Computed values

With ωB97X-D3(BJ), we obtain for gaseous W(CO)4(OH2)⁻ (doublet, anion of: aquatetracarbonyltungsten) a largest C-W-O angle of 179 degrees.

With ωB97X-D3(BJ), we obtain for gaseous W(CO)4(OH2) (name: aquatetracarbonyltungsten) a largest C-W-O angle of 140 degrees.